Compound, Method, Remark, Electron barrier [eV], Hole barrier [eV]
single-layer WSe2–amorphous SiO1.45N0.36 interface, r²SCAN with hybrid band edges, a learned potential made the glass; this method failed its lab check, 2.027, 3.606
hexagonal Ru7B3(0001)/hexagonal BN(0001) stack, r²SCAN+rVV10 with HSE06 band edges, this method failed a lab check: a barrier's change between two metals on one substrate, 2.51, 3.01